Calculated properties

Task: estimate the rev-vdW-DF2 result for COOH on CO-precovered Mo(110) (7.1 CO/nm²) (1.12 nm² of surface per periodic cell).
Answer: shortest bond from adsorbate O to surface Mo 2.17 Å, shortest bond from adsorbate C to surface Mo 2.16 Å, longest O-C bond length within the adsorbate 1.34 Å and O-H bond length within the adsorbate 0.99 Å